Simulation summary

With isotropic Eliashberg theory in r2SCAN, we obtain for HoBeSi (space group P-6m2) a superconducting temperature by isotropic Eliashberg theory in r2SCAN of 0.0 K.